V2Se3Te in P-6m2, on the lattice of Mo2Se3Te
functional: HSE06+D3(BJ)
theoretical band gap: 0.00 eV

BiSbO3 in Pna21, orthorhombic, +1.5% uniaxial strain along [100]
functional: LDA
theoretical band gap: 2.28 eV